Computed values

formula & case & theory & remark & result \\
\hline
perovskite CaHfO3 & (001) film at +3% biaxial strain, space group P21/m, pseudocubic axes a ≤ b, single domain at 0 K and fixed strain & LDA & not checked against measurements & mean static permittivity 62.9; static permittivity normal to the film 21.7; static permittivity along a 43.0; static permittivity along b 124; static permittivity along c 21.6 \\
V_O with added S near the a-Al$_2$O$_3$/a-InGaZnO$_4$ interface & 0.7 Å into the amorphous InGaZnO4 from interface 2 & r²SCAN & one site in one model; a metastable level in HSE06; the glass itself may hold the carrier; a nearby site is lower; a lower state of another sort isn't counted; includes a wider rearrangement of the stack; an unsure charge correction; the same calculation in HSE06 missed its lab check & transition level above valence band of amorphous InGaZnO4 (+3/+2) 0.49 eV \\
an isolated pair of neutral Rh and Bi atoms & lowest electronic state found, classical scattering by the repulsive part of the potential, by centre-of-mass energy & scalar-relativistic r²SCAN & not checked against measurements & momentum-transfer cross section (at 100 eV) 5.76 Å²; momentum-transfer cross section (at 300 eV) 3.79 Å²; momentum-transfer cross section (at 1000 eV) 2.18 Å²; momentum-transfer cross section (at 3000 eV) 1.22 Å² \\
reaction 1/2 [IrCl3]2(g) + 5/4 SiH3Cl(g) → IrSi(s) + 1/4 SiHCl3(g) + 7/2 HCl(g) & - & ωB97M-V with measured sublimation enthalpies and rev-vdW-DF2's formation energy of the solid & this method missed its lab check & reaction enthalpy at 298 K -3.63 eV \\
a single Pd adatom on W(211) & - & transition-state theory on PBEsol & the same calculation in r2SCAN+rVV10 missed its lab check on barriers; the search for paths was incomplete & rate per path of hopping in the second easiest direction (25 °C) 9.1e-08 s⁻¹; rate per path of hopping in the second easiest direction (100 °C) 0.00065 s⁻¹; rate per path of hopping in the second easiest direction (250 °C) 16 s⁻¹; rate per path of hopping in the second easiest direction (400 °C) 4400 s⁻¹ \\
elementary step POF$_3$* → PF$_3$* + O* on PF$_3$-precovered Ir(111) (2.9 PF$_3$/nm²) & 1.03 nm² cell & r²SCAN+rVV10//rev-vdW-DF2 & the same calculation in rev-vdW-DF2 missed its lab check on clean surfaces' barriers & activation barrier from the adsorbed reactant 0.10 eV; reverse activation barrier from the separately adsorbed products 0.77 eV; energy of the transition state less that on the clean surface, both relative to the gas -0.06 eV \\
HF$_2$⁻ attack in water that cleaves the Ge–O bond of Ge(OH)$_2$F-OSiH$_3$ (a molecular model of SiGe oxide) & 3 further explicit waters, etchant at 1 mol/L, associative path & PBE0-D3(BJ)/SMD//B3LYP-D4 & this method missed its lab check; the change with temperature is unreliable & log10 of the Eyring rate per bond in s⁻¹ (80 °C, 1 mol/L of etchant) 7.5 \\
perovskite SrTiO3 with 2 Zr for Ti in 8 formula units & one quasi-random cell, stress-free, space group Cc & PBEsol & not checked against measurements & lowest zone-center optical phonon (40-atom cell, no LO-TO splitting) 43 cm-1; highest zone-center optical phonon (40-atom cell, no LO-TO splitting) 821 cm-1 \\
layered hexagonal GaN doped with 33.3 cat% Sc, held flat & clamped to the wurtzite phase's (0001) plane at +1% biaxial strain, one quasi-random Ga32Sc16N48 cell & r²SCAN+rVV10 & - & effective coordination number of Ga 3.3; mean bond length of Ga 1.896 Å; effective coordination number of Sc 4.2; mean bond length of Sc 2.067 Å; effective coordination number of N 3.4; mean bond length of N 1.942 Å \\
bare (100)-oriented Si surface reconstructed into a p(2×2) pattern of tilted dimers & methylsilane adsorbed, 1.18 nm² cell, gas at 10 Pa & transition-state theory on r²SCAN+rVV10 & - & log10 of the equilibrium fractional coverage by the intact molecule, ignoring reactions (250 °C) -6.1 \\
amorphous In-Ga-Zn oxide (In:Ga:Zn = 2:3:1) & O atom (bonded to 2 In and 1 Ga at 1.82 to 2.26 Å), defect-free, quenched sample 2 & LAK on r²SCAN geometries & such values missed their lab check; a learned potential made the glass & quadrupole coupling C_Q of ¹⁷O -4.02 MHz \\
Mo(CF$_3$)Cl$_5$⁺(g) dissociating from its rearranged geometry to Mo(CF$_3$)Cl$_4$(g) and Cl⁺(g) & - & ωB97M-V//ωB97X-D3(BJ) & not checked against measurements & dissociation energy at 0 K 7.31 eV \\